Calculated properties

| Compound | Symmetry | Method | Remark | Result |
|---|---|---|---|---|
| TlZnSO4Cl | No. 14 | r2SCAN | - | upper limit of the phonon spectrum 1240 cm^-1; highest Γ-point LO phonon wavenumber 1240 cm^-1; DOS-weighted average phonon frequency ω_av 379 cm^-1; first-moment Debye temperature 728 K; largest gap in the vibrational density of states (VDOS) 312 cm^-1; zero-point energy 70.5 meV/atom |
| Ca2Zn2P3 | C2/m | r2SCAN | - | upper limit of the phonon spectrum 423 cm^-1; DOS-weighted average phonon frequency ω_av 199 cm^-1; first-moment Debye temperature 381 K; largest gap in the vibrational density of states (VDOS) 69 cm^-1; zero-point energy 36.9 meV/atom; isochoric specific heat capacity (298 K) 0.527 kJ/(kg K) |
| BaSrAl4O8 | Imm2 | r2SCAN | - | upper limit of the phonon spectrum 961 cm^-1; highest Γ-point LO phonon wavenumber 961 cm^-1; DOS-weighted average phonon frequency ω_av 423 cm^-1; first-moment Debye temperature 811 K; largest gap in the vibrational density of states (VDOS) 23 cm^-1; zero-point energy 78.6 meV/atom |
| Zn2CuSr2P3 | No. 194 | r2SCAN | - | upper limit of the phonon spectrum 316 cm^-1; highest Γ-point LO phonon wavenumber 309 cm^-1; DOS-weighted average phonon frequency ω_av 177 cm^-1; first-moment Debye temperature 340 K; largest gap in the vibrational density of states (VDOS) 0 cm^-1; zero-point energy 32.9 meV/atom |
| W7Ti | No. 123 | r2SCAN | - | upper limit of the phonon spectrum 311 cm^-1; DOS-weighted average phonon frequency ω_av 178 cm^-1; first-moment Debye temperature 342 K; largest gap in the vibrational density of states (VDOS) 66 cm^-1; zero-point energy 33.1 meV/atom; isochoric specific heat capacity (298 K) 0.140 kJ/(kg K) |
| Al4Pt4Ba3 | No. 63 | r2SCAN | - | upper limit of the phonon spectrum 357 cm^-1; DOS-weighted average phonon frequency ω_av 145 cm^-1; first-moment Debye temperature 279 K; largest gap in the vibrational density of states (VDOS) 93 cm^-1; zero-point energy 27.0 meV/atom; isochoric specific heat capacity (298 K) 0.199 kJ/(kg K) |
| AlPSe4 | I222 | r2SCAN+rVV10 | - | upper limit of the phonon spectrum 493 cm^-1; highest Γ-point LO phonon wavenumber 473 cm^-1; DOS-weighted average phonon frequency ω_av 205 cm^-1; first-moment Debye temperature 393 K; largest gap in the vibrational density of states (VDOS) 62 cm^-1; zero-point energy 38.1 meV/atom |
| Cu2CdSnTe3S | Cm | r2SCAN+rVV10 | may be too low, without LO-TO splitting | upper limit of the phonon spectrum 301 cm^-1 |